First-principles data

formula; space group; functional; bulk modulus B [GPa]
monoclinic copper germanide (Cu₈Ge₃); C2/m; r²SCAN; 136
wadeite-type Rb₂HfSi₃O₉; -; r2SCAN+rVV10; 76
UAl5; Cmmm; r²SCAN; 84
monoclinic barium iridium oxide (Ba₆IrO₂); C2/c; r2SCAN+rVV10; 10
orthorhombic cesium platinum selenide (Cs₂PtSe₂); Immm; r2SCAN+rVV10; 33
cubic lithium hafnium nitride (LiHf₇N₈); Fm-3m; r²SCAN; 255
monoclinic rubidium metaphosphate; P2₁/c; r²SCAN; 29
antiperovskite Nd₃InN; -; r²SCAN; 81